Y2SiGeO7 (P2_1/m) | DFT (LDA) (remark: doubtful: it includes the strain energy of another functional's geometry) | energy of mixing from Y2Si2O7 and Y2Ge2O7 in the P21/m structure -0.162 meV/atom